First-principles data

## Ca2MgCl6 (#12), temperature: 300, mass of: Cl, mass: 79.9
Boltzmann equation in r2SCAN+U+rVV10, with Cl's mass set to 79.9 results
share of the lattice thermal conductivity that is tunnelling between modes at 300 K by the Boltzmann equation in r2SCAN+U, with one element's mass changed: 10.00 %
share of the heat-carrying phonons' scattering that is by four-phonon collisions at 300 K by the Boltzmann equation in r2SCAN+U, with one element's mass changed: 18.0 %
free path beyond which half of the heat is carried at 300 K by the Boltzmann equation in r2SCAN+U, with one element's mass changed: 14.0 nm
lattice thermal conductivity along a at 300 K by the Boltzmann equation in r2SCAN+U, with one element's mass changed: 1.31 W/(m K)
lattice thermal conductivity along b at 300 K by the Boltzmann equation in r2SCAN+U, with one element's mass changed: 2.18 W/(m K)
lattice thermal conductivity along c at 300 K by the Boltzmann equation in r2SCAN+U, with one element's mass changed: 1.25 W/(m K)

## LiMgAsO4 (#62), temperature: 300, mass of: Li, mass: 24.3
Boltzmann equation in r2SCAN+U, with Li's mass set to 24.3 results
share of the lattice thermal conductivity that is tunnelling between modes at 300 K by the Boltzmann equation in r2SCAN+U, with one element's mass changed: 22.02 %
share of the heat-carrying phonons' scattering that is by four-phonon collisions at 300 K by the Boltzmann equation in r2SCAN+U, with one element's mass changed: 26.1 %
free path beyond which half of the heat is carried at 300 K by the Boltzmann equation in r2SCAN+U, with one element's mass changed: 12.3 nm
lattice thermal conductivity along a at 300 K by the Boltzmann equation in r2SCAN+U, with one element's mass changed: 1.81 W/(m K)
lattice thermal conductivity along b at 300 K by the Boltzmann equation in r2SCAN+U, with one element's mass changed: 2.81 W/(m K)
lattice thermal conductivity along c at 300 K by the Boltzmann equation in r2SCAN+U, with one element's mass changed: 2.63 W/(m K)